First-principles data

## Pb2Bi2O2S3 (space group C2/m), (20-1) surface
band alignment in G0W0 (on r2SCAN's bands) results
ionisation potential of the most stable crystal face from one-shot GW: 5.85 eV
G0W0 electron affinity: 4.19 eV

## Bi2BaO6 (0001) surface (space group P-31m, #162)
band alignment in G0W0 (on r2SCAN's bands) results
ionisation potential of the most stable crystal face from one-shot GW: 6.26 eV
G0W0 electron affinity: 3.03 eV

## ZrNBr (space group Pmmn), (001) surface
band alignment in G0W0 (on r2SCAN's bands) results
ionisation potential of the most stable crystal face from one-shot GW: 7.45 eV
G0W0 electron affinity: 4.31 eV

## TlSbO2 (100) surface (space group C2/m, #12)
band alignment in G0W0 (on r2SCAN's bands) results
ionisation potential of the most stable crystal face from one-shot GW: 5.68 eV
G0W0 electron affinity: 2.57 eV

## MgTeO4 (010) surface (space group Cmmm, #65)
band alignment in G0W0 (on r2SCAN's bands) results
ionisation potential of the most stable crystal face from one-shot GW: 9.26 eV
G0W0 electron affinity: 5.63 eV

## TlSeO2F (space group P21/m), (001) surface
band alignment in G0W0 (on r2SCAN's bands) results
ionisation potential of the most stable crystal face from one-shot GW: 7.24 eV
G0W0 electron affinity: 2.25 eV

## RbAs4O6I (space group P6/mmm), (0001) surface
band alignment in G0W0 (on r2SCAN's bands) results
ionisation potential of the most stable crystal face from one-shot GW: 7.34 eV
G0W0 electron affinity: 2.78 eV

## HgSb2O6 (10-11) surface (space group P-31m, #162)
band alignment in G0W0 (on r2SCAN's bands) results
ionisation potential of the most stable crystal face from one-shot GW: 8.93 eV
G0W0 electron affinity: 6.36 eV

## ZnPbLi2O4 (100) surface (space group I-4m2, #119)
band alignment in G0W0 (on r2SCAN's bands) results
ionisation potential of the most stable crystal face from one-shot GW: 6.33 eV
G0W0 electron affinity: 4.00 eV

## Mo2Nb2O11 (001) surface (space group C2/m, #12)
band alignment in G0W0 (on r2SCAN's bands) results
ionisation potential of the most stable crystal face from one-shot GW: 9.58 eV
G0W0 electron affinity: 5.88 eV

## GeI2 (0001) surface (space group R-3m, #166)
band alignment in G0W0 (on r2SCAN's bands) results
ionisation potential of the most stable crystal face from one-shot GW: 6.73 eV
G0W0 electron affinity: 3.83 eV